- monoclinic nitrosyl chloride in P2_1/c, at 6 GPa: DFT (LDA) softest optical mode frequency at q = 0 (negative if unstable) 65.75 cm-1
- orthorhombic La2NiZn in Amm2, +3% biaxial strain in the (001) plane, other dimensions held: DFT-PBEsol softest optical mode frequency at q = 0 (negative if unstable) 34.36 cm-1
- orthorhombic Pd3Cu5 in Cmmm, +2.4% uniaxial strain along [001]: MEAM (force field) softest optical mode frequency at q = 0 (negative if unstable) 81.82 cm-1
- beta-gallium oxide in C2/m, -2% uniaxial strain along [010]: DFT-PBEsol softest optical mode frequency at q = 0 (negative if unstable) 104.8 cm-1, lattice thermal conductivity (κxx + κyy + κzz)/3 at 300 K 18.89 W/mK, lattice thermal conductivity (κxx + κyy + κzz)/3 at 300 K with one isotope per element 19.09 W/mK; vs experiment: unstrained Ga2O3 (β, C2/m): thermal conductivity = 0.2 W/(cm K)
- cubic Ba4Te3O in Pm-3m: r2SCAN+D3(BJ) softest optical mode frequency at q = 0 (negative if unstable) -158.9 cm-1, Δn (ne − no) 0.000
- tetragonal potassium niobate in P4mm, -3% uniaxial strain along [001]: optB88-vdW (remark: doubtful) softest optical mode frequency at q = 0 (negative if unstable) -214.1 cm-1
- tetragonal CsRbAg2S2 in P4mm: PET-MAD-S 1.6 (machine-learned potential) softest optical mode frequency at q = 0 (negative if unstable) 51.61 cm-1
- tetragonal VWTaO6 in P4_2nm: PET-OMat-S (machine-learned potential) (remark: not the ground state) softest optical mode frequency at q = 0 (negative if unstable) 67.60 cm-1